Simulation summary

When a free-standing 0.46 nm diameter [110] nanowire of Pt (Fm-3m) (3 atoms per repeat, in a competing spin state with moments of up to 0.38 μB that sum to 0.98 μB) is calculated with r²SCAN on rescaled PBEsol geometries (remark: not checked against measurements; functionals differ widely on its moments; its moments gain little, and may vanish with more k-points; another spin state competes), the G_ball/A (300 K, transport along the wire) is 1.88 ×10¹⁵ S/m². We ran DFT-r2SCAN on a free-standing 1.2 nm diameter [100] nanowire of tantalum phosphide TaP (I4_1md, no. 109) (periodic Ta12P12 cell of 24 atoms, competing spin-polarized solution, site moments reaching 0.4 μ_B and adding up to 0.17 μ_B per cell) (remark: not checked against measurements; magnetic here, unlike the bulk, perhaps spuriously; functionals differ widely on its moments; not relaxed again in its lowest spin state; another spin state competes; the k-mesh may miscount a channel) and found that its G_ball/A (300 K, transport along the wire) is 0.263 ×10¹⁵ S/m².